r2SCAN gives the (101) surface of La2ZnBi4 in P-4m2 a surface energy per unit area of 0.7 J m⁻².